{"formula": "InZnAsTe", "sg": "R3m", "case": "(11-20) face", "xc": "r2SCAN", "surface formation energy [J/m²]": 0.45}
{"formula": "CuK2Cl5", "sg": "I4mm", "case": "(211) face", "xc": "r²SCAN+rVV10", "remark": "may be polar", "surface formation energy [J/m²]": 0.32}